[LAK + Landauer transport] Σ31 (7-32)[11-2] symmetric tilt grain boundary in CsCl-type RuAl (remark: the same calculation in r2SCAN missed its lab check on pure metals' clean boundaries): Sharvin-corrected specific resistance = 0.863 fΩ m², mean electron reflectivity = 53.6 %, Landauer conductance per unit area = 0.6209 ×10¹⁵ S/m²
[r²SCAN + Landauer transport] fcc Cu(111) / 4 atomic planes of W2N (fcc metal with ordered N in half of its octahedral holes)(001) / fcc Cu(111) junction, listed from the bottom up, matched at 10:3:10 surface cells, strained by up to 1.4%, each crystal's close-packed rows turned from the last one's by 14° then 14°, the two leads twinned (remark: this method missed its lab check on sharp joins of pure metals; an idealized interface): Sharvin-corrected specific resistance = 2.09 fΩ m², mean electron reflectivity = 69.9 %, Landauer conductance per unit area = 0.3349 ×10¹⁵ S/m²
[PBEsol + Landauer transport] Σ9 (221)[1-10] symmetric tilt grain boundary in bcc Mo (remark: the same calculation in r2SCAN missed its lab check): Sharvin-corrected specific resistance = 0.845 fΩ m², mean electron reflectivity = 51.1 %, Landauer conductance per unit area = 0.6050 ×10¹⁵ S/m²
[PBEsol + Landauer transport] hcp Ru(0001) / C11b Re2Al(103) junction, listed from the bottom up, matched at 18:6 surface cells, strained by up to 2.8%, close-packed rows parallel (remark: the same calculation in r2SCAN missed its lab check on sharp joins of pure metals; an idealized interface; a lower structure may exist): Sharvin-corrected specific resistance = 1.48 fΩ m², average probability that an electron coming from the lower Ru is reflected = 76.7 %, mean R for electrons entering the interface from the upper Re₂Al = 38.2 %, Landauer conductance per unit area = 0.3874 ×10¹⁵ S/m²
[r²SCAN + Landauer transport] bcc Mo(110) / 4 atomic planes of CsCl-type RuAl(110) / bcc Mo(110) junction, listed from the bottom up, matched at 4:2:4 surface cells, strained by up to 2.8%, close-packed rows parallel (remark: this method missed its lab check on sharp joins of pure metals; an idealized interface): Sharvin-corrected specific resistance = 5.59 fΩ m², mean electron reflectivity = 87.4 %, Landauer conductance per unit area = 0.1563 ×10¹⁵ S/m²
[r²SCAN + Landauer transport] Σ85 (920)[001] symmetric tilt grain boundary in fcc Rh (remark: this method missed its lab check; may not be converged): Sharvin-corrected specific resistance = 0.369 fΩ m², mean electron reflectivity = 46.6 %, Landauer conductance per unit area = 1.263 ×10¹⁵ S/m²
[r²SCAN + Landauer transport] bcc Ta(110) / Si-terminated fluorite CoSi2(111) junction, listed from the bottom up, matched at 8:5 surface cells, strained by up to 0.8%, each crystal's close-packed rows turned from the last one's by 25° (remark: this method missed its lab check on sharp joins of pure metals; an idealized interface): Sharvin-corrected specific resistance = 1.40 fΩ m², average probability that an electron coming from the lower Ta is reflected = 74.4 %, mean R for electrons entering the interface from the upper CoSi₂ = 47.3 %, Landauer conductance per unit area = 0.4352 ×10¹⁵ S/m²
[PBEsol + Landauer transport] the hcp Re(0001) / fcc Cu(111) junction, listed from the bottom up, matched at 13:16 surface cells, strained by up to 0.8%, each crystal's close-packed rows turned from the last one's by 14° (remark: the same calculation in r2SCAN missed its lab check; an idealized interface): Sharvin-corrected specific resistance = 1.38 fΩ m², average probability that an electron coming from the lower Re is reflected = 69.2 %, average electron reflection coefficient, incident from the top Cu = 58.3 %, Landauer conductance per unit area = 0.4635 ×10¹⁵ S/m²
[LAK + Landauer transport] CsCl-type RhAl(110) / 4 atomic planes of hcp Ru(0001) / CsCl-type RhAl(110) junction, listed from the bottom up, matched at 5:10:5 surface cells, strained by up to 3.3%, close-packed rows parallel (remark: the same calculation in r2SCAN missed its lab check on sharp joins of pure metals; an idealized interface): Sharvin-corrected specific resistance = 4.20 fΩ m², mean electron reflectivity = 62.0 %, Landauer conductance per unit area = 0.1474 ×10¹⁵ S/m²
[r²SCAN + Landauer transport] fcc-Cu(111)/C40-VSi₂(0001) interface, listed from the bottom up, matched at 3:1 surface cells, strained by up to 1.7%, close-packed rows parallel (remark: this method missed its lab check on sharp joins of pure metals; an idealized interface; its magnetic state is unsure): Sharvin-corrected specific resistance = 3.54 fΩ m², average probability that an electron coming from the lower Cu is reflected = 82.8 %, mean R for electrons entering the interface from the upper VSi₂ = 53.6 %, Landauer conductance per unit area = 0.1924 ×10¹⁵ S/m²
[LAK + Landauer transport] the Σ43 (335)[1-10] symmetric tilt grain boundary in fluorite NiSi2 (remark: the same calculation in r2SCAN missed its lab check on pure metals' clean boundaries): Sharvin-corrected specific resistance = 4.25 fΩ m², mean electron reflectivity = 69.7 %, Landauer conductance per unit area = 0.1640 ×10¹⁵ S/m²
[LAK + Landauer transport] the asymmetric 45° grain boundary (-2 0 1)/(-9 1 2) in θ-CuAl2 (remark: the same calculation in r2SCAN missed its lab check on pure metals' clean boundaries): Sharvin-corrected specific resistance = 0.958 fΩ m², average probability that an electron coming from the (-2 0 1) grain is reflected = 47.0 %, average probability that an electron coming from the (-9 1 2) grain is reflected = 46.4 %, Landauer conductance per unit area = 0.4874 ×10¹⁵ S/m²
[LAK + Landauer transport] C11b WSi2(110) / about 10 Å of melt-quenched TiN / C11b WSi2(110) junction, the lowest in energy of 3 small samples, listed from the bottom up, close-packed rows parallel (remark: the same calculation in r2SCAN missed its lab check on sharp joins of pure metals; a learned potential made the glass; sensitive to the cell, as the crystal has few channels): Sharvin-corrected specific resistance = 14.9 fΩ m², mean electron reflectivity = 65.8 %, Landauer conductance per unit area = 0.04400 ×10¹⁵ S/m²
[LAK + Landauer transport] the asymmetric 52.2° grain boundary (5 -11 3)/(-5 -9 7) (Σ31) in L12 Al3Sc (remark: the same calculation in r2SCAN missed its lab check on pure metals' clean boundaries): Sharvin-corrected specific resistance = 1.92 fΩ m², average probability that an electron coming from the (5 -11 3) grain is reflected = 52.4 %, average probability that an electron coming from the (-5 -9 7) grain is reflected = 51.2 %, Landauer conductance per unit area = 0.2701 ×10¹⁵ S/m²
[r²SCAN + Landauer transport] the Os2Al3-type Ru2Al3(110) / 7 atomic planes of Ta-terminated rock-salt TaN(111) / Os2Al3-type Ru2Al3(110) junction, listed from the bottom up, matched at 4:15:4 surface cells, strained by up to 3.2%, each crystal's close-packed rows turned from the last one's by 11° then 11° (remark: this method missed its lab check on sharp joins of pure metals; an idealized interface): Sharvin-corrected specific resistance = 4.65 fΩ m², mean electron reflectivity = 70.5 %, Landauer conductance per unit area = 0.1517 ×10¹⁵ S/m²
[LAK + Landauer transport] Σ89 (13 3 0)[001] symmetric tilt grain boundary in bcc W (remark: the same calculation in r2SCAN missed its lab check): Sharvin-corrected specific resistance = 1.12 fΩ m², mean electron reflectivity = 46.5 %, Landauer conductance per unit area = 0.4151 ×10¹⁵ S/m²